* bixbyite In₂O₃, indium monovacancy neighboring gallium on the indium site, on the In site with 6 O neighbours at a mean 2.19 Å and the In site with 6 O neighbours at a mean 2.19 Å, net spin 1 μB at charge 0 and 0 μB at charge -1: HSE06 + one-dimensional multiphonon theory (remark: a lower electronic state was found; the host also self-traps holes; from an extrapolated curve; other routes probably dominate; such values missed their lab check badly, and real capture can be far faster) hole capture cross-section σp at 150 K via direct multiphonon emission, defect charge q = -1 before capture 1.6e-15 cm²